First-principles data

According to PBE+D3(BJ), ordered MoVS3.5Te0.5 [P3m1, no. 156] has an E_f of -0.88 eV per atom.